DFT results

| compound | symmetry | case | method | remark | result | measured |
|---|---|---|---|---|---|---|
| ordered Mg₀.₅Zn₀.₅Se | P3m1, No. 156 | - | DFT (PBEsol) | - | reciprocal of the direction-averaged inverse hole effective mass 0.334 mₑ; G_VRH 19.15 GPa; modulus of elasticity (Hill average) 51.48 GPa; elastic tensor component C11 82.49 GPa; elastic tensor component C12 43.39 GPa | - |
| ordered GeS₀.₅Te₀.₅ | R3m, No. 160 | (0001) in-plane biaxial strain of -0.75% | DFT-LDA | doubtful | reciprocal of the direction-averaged inverse hole effective mass 0.107 mₑ | - |
| zinc blende CdTe | - | under biaxial strain of +3.6% in the (001) plane, other dimensions fixed | DFT (PBE) | - | reciprocal of the direction-averaged inverse hole effective mass 0.089 mₑ; strain energy E_s 20.41 meV atom⁻¹; mean in-plane stress σ_∥ (positive = tensile) 2.309 GPa | unstrained CdTe (F-43m): hole mass = 0.63 m_e |
| hexagonal diamond Si | P6₃/mmc, No. 194 | at a pressure of 2 GPa | DFT (PBEsol) | doubtful: the gap is so narrow that the bands may be inverted | reciprocal of the direction-averaged inverse hole effective mass 0.268 mₑ | Si (Fd-3m) at ambient pressure: hole mass = 0.49 m_e (300 K) |
| PdK₂F₄ | P4/mmm, No. 123 | - | r2SCAN meta-GGA | doubtful | reciprocal of the direction-averaged inverse hole effective mass 1.483 mₑ | - |
| fluorite CdF₂ | Fm3̄m, No. 225 | (001) in-plane biaxial strain of +0.8% | MS2 | doubtful | reciprocal of the direction-averaged inverse hole effective mass 2.764 mₑ | - |
| rock salt CaS | Fm3̄m, No. 225 | uniaxially strained by +2% along [001], zero transverse strain | PBEsol+D3 | - | reciprocal of the direction-averaged inverse hole effective mass 0.462 mₑ | - |
| Cu3ScGa2O6 | C2/m | - | DFT-LDA | doubtful | reciprocal of the direction-averaged inverse hole effective mass 5.058 mₑ | - |